First-principles data

Within DFT (PBEsol), cubic Ca2 Rh1 [No. 225] is found to have an elastic stiffness constant C44 of 7.79 GPa, a Hill-averaged Poisson ratio of 0.339, a longitudinal sound velocity vl (polycrystalline) of 4.122 km/s, an aggregate shear-wave velocity VS of 2.037 km/s and a Debye temperature (elastic) of 228.6 K. Within PET-OMat-S (machine-learned potential), tetragonal Ge1 Si1 W1 [No. 123] is found to have an elastic stiffness constant C44 of 143.7 GPa, a Hill-averaged Poisson ratio of 0.199, a longitudinal sound velocity vl (polycrystalline) of 5.921 km/s, an aggregate shear-wave velocity VS of 3.628 km/s and a Debye temperature (elastic) of 488.8 K. Within DFT (PBEsol), trigonal Ga1 P1 Sr1 [No. 156] is found to have an elastic stiffness constant C44 of 41.43 GPa, a Hill-averaged Poisson ratio of 0.246, a longitudinal sound velocity vl (polycrystalline) of 4.414 km/s, an aggregate shear-wave velocity VS of 2.562 km/s and a Debye temperature (elastic) of 294.8 K. Li2MgHgAs2 [P-4m2] was studied in DFT (PBEsol), where its elastic stiffness constant C44 equals 33.59 GPa, its Hill-averaged Poisson ratio equals 0.240, its longitudinal sound velocity vl (polycrystalline) equals 4.148 km/s, its aggregate shear-wave velocity VS equals 2.426 km/s and its Debye temperature (elastic) equals 295.4 K.